First-principles data

compound, symmetry, case, method, remark, result, measured
Ti8NiCa3F40, P1, -, DFT (PBEsol), the magnetic order is undecided, magnetic moment per atom 0.04 μ_B/atom, -
HgCd2Te2Se, Cm, -, r2SCAN+rVV10, -, mass density 6.47 g/cm3; ΔE vs. competing phases 23 meV per atom; cohesive energy per atom 2.30 eV atom⁻¹, -
SnBe2GeP4, I-4, -, hybrid DFT (HSE06), -, "hole Fermi surface complexity factor (HSE06) 1.2; m_h* in the lightest direction (HSE06) 0.39 m_0; HSE06 hole effective mass along the heaviest direction 0.43 m_0; min[E_VB1(k) − E_VB2(k)] for the top two valence bands near the VBM (HSE06) 0.06 eV; assured HSE06 complexity factor for holes 1.2; assured m*_DOS,h (HSE06) 0.46 m_0", -
Cd7Si8BiAs4P12, P1, -, r2SCANh, -, computed energy gap 0.00 eV, -
Cu15Mg8NiO32, C2/m, -, r2SCAN+U, -, mass density 4.61 g/cm3, -
GaZn2O2N, Cmc2_1, -, evGW0 from r2SCAN, -, evGW0 direct band gap 3.06 eV, -
NiCoCr4S8, F-43m, -, DFT (r2SCAN), -, K_0 91 GPa, -
Ga12Si36C36AsN11, Cm, -, hybrid DFT (HSE06), -, computed energy gap 3.30 eV, -
InAs2Te, P4/mmm, -, r2SCAN+rVV10, -, average volume per atom 24.4 Å^3/atom, -
PON, I212121, atoms: as cut, G₀W₀@r2SCAN, -, bandgap calculated with G0W0 8.06 eV, -
Pd5PbSe2, I4/mmm, (001) surface, RPBE, -, RPBE adsorption energy of OH 1.67 eV; RPBE adsorption energy of OOH 4.70 eV; E_ads(OH) − E_ads(OOH) (RPBE) -3.034 eV, -
TiMoC2, R-3m, (10-14) surface, r2SCAN+rVV10, -, workfunction 3.96 eV, -
MgEr2S4, Fd-3m, -, r2SCAN+rVV10, -, ΔE_f -2.21 eV atom⁻¹, -
MoTiZr(031) surface, Imma, -, DFT (r2SCAN), -, workfunction 3.47 eV, -
Zn2CdMgTe4, I-42m, -, HSE06+D3, -, computed energy gap 2.37 eV, -
fcc cobalt metal(111) surface, -, -, DFT (r2SCAN), -, workfunction 5.10 eV, "Co (fcc, Fm-3m): work function 5 eV"
InRhSc2(110) surface, P4/mmm, -, DFT (r2SCAN), -, surface energy per unit area 1.22 J/m2, -
vysotskite (PdS), P42/m, -, DFT (r2SCAN), -, computed smallest valence-to-conduction band separation at the same k-point 0.30 eV, band gap 1.6 eV
SnVIr2(112) surface, I4/mmm, -, DFT (r2SCAN), "on (112), O next to V, H to Ir", "E_ads(dissociated H2O, adjacent fragments, r2SCAN) -0.95 eV", -
AgCuCdSnSe4, I-4, -, r2SCAN+rVV10, -, mass density 5.79 g/cm3; ΔE vs. competing phases 13 meV per atom; cohesive energy per atom 3.27 eV atom⁻¹, -
Al3Sr3N5, P-1, -, "r2SCAN, harmonic", -, "min ω_opt(Γ) (r2SCAN, < 0 if imaginary) 71 cm⁻¹; max. phonon frequency at q = 0 (r2SCAN, without NAC) 794 cm⁻¹; ω_min at cell-doubling q-points (r2SCAN, negative if imaginary) 51 cm⁻¹; softest unstable phonon frequency calculated with the r2SCAN functional (negative, or 0 if there is none) 0 cm⁻¹; r²SCAN maximum phonon frequency ω_max 818 cm⁻¹; mode-averaged phonon frequency ω_avg from the r2SCAN meta-GGA 376 cm⁻¹", -
Bi2MoO6, Cmce, -, r2SCAN+rVV10, -, mass density 8.54 g/cm3; ΔE vs. competing phases 52 meV per atom; cohesive energy per atom 4.86 eV atom⁻¹, "Bi2MoO6 (γ, Pca21): density 8.26 g/cm³ (observed density)"
Fe13Ge3, Pm-3m, -, DFT (r2SCAN), -, K_0 148 GPa, -
SmPdGa3, I-4m2, -, r2SCAN+rVV10, -, relative area of the {001} form in the equilibrium morphology 0.2 %, -
Cr2Ga2NiMgO8, C2, -, r2SCAN+U, -, ΔE_f -2.29 eV atom⁻¹, -
Ag2HgGeTeS3, Cm, -, an optimally tuned hybrid (PBE-based), -, tuned short-range Fock exchange fraction α 28.6 %; Wannier spread Ω of the orbital used for tuning 2.98 Å², -
PbAg2GeS4, Ama2, -, DFT (r2SCAN), -, magnetic moment per atom 0.00 μ_B/atom, -
Mo8Y3NdO30, P1, -, hybrid DFT (HSE06), 4f levels left out, computed smallest valence-to-conduction band separation at the same k-point 5.03 eV, -
InZn3AgS5, P1, -, DFT (r2SCAN), -, average volume per atom 21.4 Å^3/atom, -
Zn5SeS4, I-4, -, r2SCAN+rVV10, -, mass density 4.45 g/cm3; ΔE vs. competing phases 4 meV per atom; cohesive energy per atom 3.27 eV atom⁻¹, -
Ni7Si3, C2/m, Be_i, DFT (r2SCAN), with the framework broken, binding energy (BE) of one additional Be atom -0.81 eV, -
Al4Ta2Zr(101) surface, I4/mmm, -, the study of adsorption in the RPA (on RPBE's orbitals and structures), -, RPA energy of atop CO relative to its most stable non-atop site -0.03 eV, -